(101) PdPb2 surface (I4/mcm), film thickness 4.5 Å / DFT (PBEsol) (remark: doubtful: it includes the strain energy of another functional's geometry) / surface energy 0.66 J/m²
(010) Au2O3 surface (Fdd2), film thickness 12.8 Å / MACE-MPA-0+D3(BJ) (machine-learned potential) / surface energy 1.29 J/m²
Nb2AsP (Cm), (010) surface, 5.1 Å film / PET-OMat-S (machine-learned potential) / surface energy 2.33 J/m²
(001) W4GaS8 surface (F-43m), film thickness 14.7 Å / PW91 (remark: doubtful: it includes the strain energy of another functional's geometry) / surface energy 0.40 J/m²
Zn2Al5 (C2/m), (001) surface, 8.3 Å film / MACE-MPA-0 (machine-learned potential) / surface energy 0.89 J/m²
(10-10) Zr3Ru3VSi2 surface (P-62m), film thickness 17.2 Å / r2SCAN meta-GGA (remark: doubtful: it includes the strain energy of another functional's geometry) / surface energy 2.71 J/m²
(001) tetragonal CsO2 surface (I4/mmm), film thickness 17.9 Å / MACE-MPA-0 (machine-learned potential) / surface energy 0.16 J/m²
(010) MnP-type CrP surface, film thickness 7.5 Å / DFT (PBEsol) (remark: doubtful) / surface energy 2.48 J/m²
(110) zinc-blende GaP surface, film thickness 3.9 Å / DFT (PBEsol) / surface energy 0.70 J/m²; vs experimental value: surface energy 0.94 J/m² ((110) face, fracture energy, fracture experiments)
(001) IrCoSi2 surface (P2_1), film thickness 13.7 Å / DFT (PBEsol) / surface energy 1.83 J/m²
(110) PtNiSi2 surface (P4mm), film thickness 4.6 Å / PET-MAD-S 1.6 (machine-learned potential) / surface energy 0.85 J/m²
(11-20) SrCaSTe surface (R3m), film thickness 4.4 Å / SevenNet-0 (machine-learned potential) / surface energy 0.49 J/m²
(001) fcc Co surface, film thickness 5.2 Å / EAM (force field) / surface energy 2.75 J/m²; vs experimental value: Co (Fm-3m): mean surface energy 1.95 J/m² (solid-vapour, near melting point)
(11-20) MoSiC2 surface (P6_3mc), film thickness 4.6 Å / MACE-MPA-0 (machine-learned potential) / surface energy 2.12 J/m²
(100) rutile-type WO2 surface, film thickness 10.0 Å / DFT (PBE) / surface energy 1.51 J/m²
(110) CoCu2 surface (Fm-3m), film thickness 7.8 Å / MEAM (force field) / surface energy 0.86 J/m²
(11-20) InAlNSb surface (P3m1), film thickness 7.8 Å / PET-OMat-S (machine-learned potential) / surface energy 0.14 J/m²
CoNiSi4 (C2/m), (110) surface, 10.8 Å film / r2SCAN meta-GGA / surface energy 2.03 J/m²
(010) YScN2 surface (C2/m), film thickness 5.0 Å / DFT (PBE) / surface energy 2.52 J/m²
(010) In3GaTe4 surface (P-1), film thickness 7.0 Å / r2SCAN meta-GGA (remark: doubtful: it includes the strain energy of another functional's geometry) / surface energy 0.40 J/m²
(100) SrCu2O3 surface (Cmmm), film thickness 5.9 Å / MACE-MPA-0 (machine-learned potential) / surface energy 0.78 J/m²
(11-20) YScInN3 surface (P3m1), film thickness 8.4 Å / DFT (PBE) / surface energy 1.97 J/m²
(010) YTlGe surface (Cmcm), film thickness 20.7 Å / DFT (PBE) / surface energy 0.85 J/m²
(11-20) CoAl surface (R-3m), film thickness 9.4 Å / DFT (PBEsol) / surface energy 2.10 J/m²